DFT results

- uncovered (0001) face of ruthenium, surface Ru atom (bonded to H and 9 Ru; level with the adsorbate-free surface's top heavy atom) beside intact adsorbed AlEt3, coverage = 0.99/nm2: RPBE ΔSCF on r2SCAN+rVV10 geometries (remark: its lab check passed, but had no case like this; partly dissociated, with a bond stretched by over 18%) Ru 3d5/2 BE (vs. EF, one-point calibration to experiment) 279.69 eV, Ru 3d5/2 core-level shift with respect to the substrate line -0.31 eV
- RuAl(110) (clean surface), surface Ru atom (bonded to H, 6 Al and 4 Ru, and to Si of the adsorbate; 0.1 Å above the adsorbate-free surface's top heavy atom) beside reacted SiHMe3 (split into C2H6Si (on Ru), H (on Ru) and CH3 (on Ru)), coverage = 1.00/nm2: PBEsol ΔSCF on r2SCAN+rVV10 geometries (remark: its lab check passed, but had no case like this; its calibration, in a metal, may not carry over; other products may be lower) Ru 3d5/2 BE (vs. EF, one-point calibration to experiment) 279.02 eV